crystal	space group	system	theory	remark	result
Cs2SeSO5	P1	-	LDA	-	volume 22 Å³/atom
ZrTi₂Pt₃Si₃	P3m1, No. 156	(0001) in-plane biaxial strain of +2%	PBEsol	-	static dielectric constant 23
K₂SrZn₂S₄	C2/m, No. 12	-	MACE-MPA-0 (machine-learned potential)	-	bulk modulus 22 GPa
La2Ru3Pt	R-3m	-	BEEF-vdW	-	density of states within about 0.2 eV of the Fermi level 0.780 states/eV per atom
SnMoS4	R3m	-	MACE-MPA-0 (machine-learned potential)	doubtful: it includes the strain energy of another functional's geometry	formation energy -0.4 eV/atom
BaY₂O₄	Fd-3m, No. 227	-	LAK	-	formation energy -3.6 eV/atom
YTa₃Al₈	R3m, No. 160	same cell size and shape as YZr₃Al₈	PBEsol	-	resistivity at 300 K 112 μΩ cm
CuAgCdSnSSe₃	P1, No. 1	-	HSE06	-	calculated band gap 0.8 eV
vacancy-ordered double perovskite Cs₂PtBr₆	Fm-3m, No. 225	-	PET-OMat-S (machine-learned potential)	-	volume 38 Å³/atom
Ga₃B₂As₄Sb	Imm2, No. 44	-	PBEsol	-	transverse speed of sound in a polycrystal 3.026 km/s; elastic Debye temperature 370.7 K
ordered Mo₀.₇₅W₀.₂₅O₃	Cm, No. 8	-	PBEsol	-	lowest optical phonon at the zone centre (negative if imaginary) -32.65 cm⁻¹
Ti₂Ta₂N₃	I4/mmm, No. 139	-	PBEsol	-	bulk modulus 293 GPa